Calculated properties

the aqueous reaction HF + Si(OH)3(OSiF2(OSi(OH)3)) → Si(OH)4 + Si(OH)3(OSiF3), undissociated molecules at 1 mol/L in pure water, no explicit solvent by PBE0-D3(BJ)/SMD//B3LYP-D4 (remark: checked against only a few measurements; the continuum hydrates HF too weakly) → Gibbs energy of reaction at 25 °C -13.8 kJ/mol
reaction HCl + Si(OH)3(OB(OH)2) → BCl(OH)2 + Si(OH)4 in aqueous solution, un-ionized molecules at 1 M in pure water, without explicit solvation by DLPNO-CCSD(T)/CBS//B3LYP-D4 plus ωB97M-V/SMD solvation (remark: checked against only a few measurements) → Gibbs energy of reaction at 25 °C 25.6 kJ/mol